Simulation summary

bilayer α-In$_{2}$Se$_{3}$ with oppositely polarized layers (tetrahedral sides outward) in AbBcA BaCcB registry, under +2% biaxial strain, stacking listed bottom to top, anions in uppercase by optB86b-vdW (remark: not checked against measurements) => E$_{VBM}$ − E$_{vac}$ (top side) -5.213 eV, energy of the conduction band bottom with the top-side vacuum level set to zero -4.868 eV
4L WS$_{2}$ (AbA/BcB/CbC/BcB), stacking sequence read from the bottom up, capital letters denote anions by optB86b-vdW (remark: not checked against measurements) => E$_{VBM}$ − E$_{vac}$ (top side) -5.366 eV, energy of the conduction band bottom with the top-side vacuum level set to zero -4.224 eV
a 4-layer stack of MoS2 in AbA BcB CbC BcB stacking, sites lettered from the bottom, anions in capitals by HSE06 on r2SCAN+rVV10 geometries (remark: not checked against measurements) => E$_{VBM}$(Γ) − E$_{vac}$ (top side) -5.793 eV, VBM weight on layer 1 from the bottom 10 %, VBM weight on layer 2 from the bottom 41 %, VBM weight on layer 3 from the bottom 40 %, VBM weight on layer 4 from the bottom 10 %, conduction band minimum at K relative to the top vacuum level -4.261 eV
4L WSe$_{2}$ with the stacking sequence AbA-CaC-AcA-CaC, stacking sequence read from the bottom up, capital letters denote anions by r2SCAN+rVV10 (remark: not checked against measurements) => E$_{VBM}$(Γ) − E$_{vac}$ (top side) -5.079 eV, VBM weight on layer 1 from the bottom 13 %, VBM weight on layer 2 from the bottom 42 %, VBM weight on layer 3 from the bottom 37 %, VBM weight on layer 4 from the bottom 9 %, conduction band edge at a fraction 0.53 of the path from Γ to K with respect to the vacuum level above the slab -3.819 eV
6-layer stack of BN in Ab Bc Ca Ab Bc Ca stacking, stacking sequence read from the bottom up, capital letters denote anions by optB86b-vdW (remark: not checked against measurements) => E$_{VBM}$ − E$_{vac}$ (top side) -5.284 eV, energy of the conduction band bottom with the top-side vacuum level set to zero -1.556 eV